Compound, Symmetry, System, Theory, Remark, Result
Ag1 O5 P1 Zr1, C2/c, -, DFT (PBEsol), doubtful, hole mass (harmonic mean over directions) 3.572 m_e
CdI2-type silicon disulfide, P3̄m1, external pressure of 2 GPa, r2SCAN-L, doubtful, hole mass (harmonic mean over directions) 0.655 m_e
Ca3MgMo4O16, C2, +3% shear strain between [001] and [010], DFT (PBEsol), -, hole mass (harmonic mean over directions) 3.282 m_e; energy relative to the unstrained cell -0.354 meV/atom; shear stress -0.169 GPa
urea (CH4N2O), P-421m, -, GLLB-SC, -, hole mass (harmonic mean over directions) 4.537 m_e
Na1 O12 Pb4 Ta3, Im3̄m, -, r2SCAN meta-GGA, -, hole mass (harmonic mean over directions) 0.568 m_e
carbonyl sulfide (COS), R3m, external pressure of 3 GPa, r2SCAN+rVV10, -, hole mass (harmonic mean over directions) 2.629 m_e
Ag2 Ra1 S4 Si1, I222, -, DFT (PBEsol), -, hole mass (harmonic mean over directions) 0.417 m_e
C4H8N10O8, P-1, +3% biaxial strain in the (001) plane, r2SCAN meta-GGA, doubtful, hole mass (harmonic mean over directions) 6.518 m_e
Na2 Se3 Si1, Cmc2₁, "+1% (001) biaxial strain, out-of-plane dimension fixed", r2SCAN meta-GGA, -, "hole mass (harmonic mean over directions) 1.065 m_e; energy relative to the unstrained cell 1.129 meV/atom; mean in-plane stress, positive in tension 0.668 GPa"
Ba2 O3 Zn1, P3̄m1, -, DFT-LDA, -, hole mass (harmonic mean over directions) 0.927 m_e
bismuth tungstate (Bi₂WO₆), C2/m, "biaxial ε∥ = -3%, (100) plane", r2SCAN meta-GGA, -, "hole mass (harmonic mean over directions) 1.948 m_e; mean in-plane stress, positive in tension -8.616 GPa"
M-type lutetium tantalate, -, "biaxial ε∥ = +1%, (001) plane", SOGGA11, -, hole mass (harmonic mean over directions) 2.038 m_e
Br1 C1 N1, R3m, -, rVV10, -, hole mass (harmonic mean over directions) 1.572 m_e
Al1 Cs1 S2, C2/c, "uniaxial strain ∥ [010]: -2.25%, transverse dimensions constant", GLLB-SC, -, hole mass (harmonic mean over directions) 2.406 m_e
aluminum sulfide (Al₂S₃), Imm2, -, GLLB-SC, -, hole mass (harmonic mean over directions) 1.205 m_e
HgPbSTe, R3m, -, r2SCAN meta-GGA, doubtful: the gap is so narrow that the bands may be inverted, hole mass (harmonic mean over directions) 0.428 m_e